First-principles data

Compound	Space group	System	Functional	Remark	Result
Ag5CaLa4	P4/mmm	-	DFT (PBEsol)	-	lowest optical phonon at the zone centre (negative if imaginary) 29.65 cm⁻¹
La2YLuO6	R3	neutral O vacancy (site 1 of 2), 30-atom cell, from the pure elements	DFT (r2SCAN)	doubtful: the cell isn't fully relaxed	defect formation energy 6.9 eV
IrNi4	-	(100)-oriented film, about 8 Å thick ({310} on the underlying cubic axes), with Pt for the outermost Ni	BEEF-vdW	-	density of states within about 0.2 eV of the Fermi level 1.513 states/eV per atom; spin polarisation near the Fermi level -24.10 %; largest spin moment on one atom 0.706 μB
Pd5Sn	Cmmm	Sn_Pd^{0} defect (site 1 of 3), 36-atom cell	HISS	-	density of states within about 0.4 eV of the Fermi level 0.322 states/eV per atom
In2Sn5(100) surface	Immm	8.5 Å film	hybrid DFT (HSE06)	doubtful: it includes the strain energy of another functional's geometry	surface energy 0.3 J/m²
Pt6Pd4Si5	C2	Co substituting for Pt (site 5 of 6), 1 in 12	hybrid DFT (HSE06)	-	density of states within about 0.4 eV of the Fermi level 0.267 states/eV per atom
Mo3S3SeTe2	Cm	isolated sheet, 2 layers	HSE06+D3	doubtful	electron affinity 3.3 eV
Ga3InPSb3	Amm2	-	B3PW91	-	computed band gap 1.0 eV
ClHORb2(010) surface	P21/m	6.6 Å film	mTASK	doubtful: the result may have an error that comes from the set-up or the analysis	computed smallest direct gap 4.284 eV
SrCoGe2	R-3m	neutral Ge vacancy, 32-atom cell, from the pure elements	r2SCAN+rVV10	doubtful: it includes the strain energy of another functional's geometry	defect formation energy 1.7 eV
Cu3O5Sr2(100) surface	Cmmm	5.8 Å film	BLYP	-	density of states within about 0.2 eV of the Fermi level 0.385 states/eV per atom
Hf2S8TaZr	P2/m	La_Hf defect (site 1 of 2), 1 in 4	r2SCAN+D3(BJ)	-	density of states within about 0.4 eV of the Fermi level 0.353 states/eV per atom